DFT results

compound; space group; method; result
GdMgB₅O₁₀; P2₁/c; r²SCAN; "nearest neighbours (B–O) 1.34 Å; nearest neighbours (Mg–O) 2.06 Å; nearest neighbours (Gd–O) 2.30 Å"
Na2RhO3; C2/m; r²SCAN; "nearest neighbours (Rh–O) 2.02 Å; nearest neighbours (Na–O) 2.24 Å"
Ba₃SrIn; C2/m; r²SCAN; "nearest neighbours (Ba–In) 3.55 Å; nearest neighbours (Sr–Sr) 4.19 Å"
Ta₅Al₄; P6₃/mcm; r²SCAN; "nearest neighbours (Ta–Al) 2.62 Å; nearest neighbours (Ta–Ta) 2.72 Å"
Cu₃Zn₁₃; Amm2; r²SCAN; "nearest neighbours (Cu–Zn) 2.57 Å; nearest neighbours (Zn–Zn) 2.58 Å"
KTaMoO₆; P3; r²SCAN; "nearest neighbours (Mo–O) 1.82 Å; nearest neighbours (Ta–O) 1.88 Å; nearest neighbours (K–O) 2.74 Å"
Cs2ScSe3; Cmcm; r2SCAN+rVV10; "nearest neighbours (Sc–Se) 2.48 Å; nearest neighbours (Cs–Se) 3.64 Å"
Sr2HfNbO6; P4/mmm; r²SCAN; "nearest neighbours (Nb–O) 2.02 Å; nearest neighbours (Hf–O) 2.04 Å; nearest neighbours (Sr–O) 2.87 Å"
Zr12Co6In; Im-3; r²SCAN; "nearest neighbours (Zr–Co) 2.38 Å; nearest neighbours (Zr–In) 3.21 Å"
La₆AuTe₂; P6̄2m; r2SCAN+rVV10; "nearest neighbours (La–Au) 3.06 Å; nearest neighbours (La–Te) 3.37 Å"
Cs₄AuCl₃; Cmmm; r2SCAN+rVV10; "nearest neighbours (Cs–Cl) 3.44 Å; nearest neighbours (Cs–Au) 3.53 Å"
TlSr₂RuO₆; C2/m; r²SCAN; "nearest neighbours (Ru–O) 1.95 Å; nearest neighbours (Tl–O) 2.23 Å; nearest neighbours (Sr–O) 2.48 Å"
Co₂MnGa; P4/mmm; r²SCAN; "nearest neighbours (Co–Ga) 2.46 Å; nearest neighbours (Co–Mn) 2.46 Å"
VWO₄; P1̄; r2SCAN+U; "nearest neighbours (W–O) 1.84 Å; nearest neighbours (V–O) 1.97 Å"
Sr₃Pd₂₀P₆; Fm3̄m; r²SCAN; "nearest neighbours (Pd–P) 2.40 Å; nearest neighbours (Sr–Pd) 2.94 Å"
C₄H₆N₁₄Ni; P1̄; r2SCAN+rVV10; "nearest neighbours (C–H) 1.08 Å; nearest neighbours (N–N) 1.17 Å; nearest neighbours (C–N) 1.32 Å; nearest neighbours (Ni–N) 2.04 Å"
Ba₂Mg₄AgGe₃; P4̄m2; r²SCAN; "nearest neighbours (Mg–Ge) 2.68 Å; nearest neighbours (Mg–Ag) 2.74 Å; nearest neighbours (Ba–Ag) 3.61 Å"
BaSr₄Ga₂; Cmmm; r²SCAN; "nearest neighbours (Ga–Ga) 2.42 Å; nearest neighbours (Sr–Ga) 3.34 Å; nearest neighbours (Ba–Ga) 4.06 Å"
hexagonal holmium manganite; P6₃cm; r2SCAN+U; "nearest neighbours (Mn–O) 1.87 Å; nearest neighbours (Ho–O) 2.26 Å"
Hf5ZrN6; C2/m; r²SCAN; "nearest neighbours (Hf–N) 2.23 Å; nearest neighbours (Zr–N) 2.31 Å"
TaPt₉Sn₂; P4/mmm; r²SCAN; "nearest neighbours (Pt–Pt) 2.76 Å; nearest neighbours (Ta–Pt) 2.76 Å; nearest neighbours (Pt–Sn) 2.82 Å"
EuPd2As2; I4/mmm; r²SCAN; "nearest neighbours (As–As) 2.49 Å; nearest neighbours (Pd–As) 2.54 Å; nearest neighbours (Eu–As) 3.30 Å"
K3Na2InO4; P21/c; r²SCAN; "nearest neighbours (In–O) 2.06 Å; nearest neighbours (Na–O) 2.26 Å; nearest neighbours (K–O) 2.60 Å"
NbV₅Ga₂; Pbam; r²SCAN; "nearest neighbours (V–V) 2.54 Å; nearest neighbours (V–Ga) 2.56 Å; nearest neighbours (Nb–V) 2.62 Å"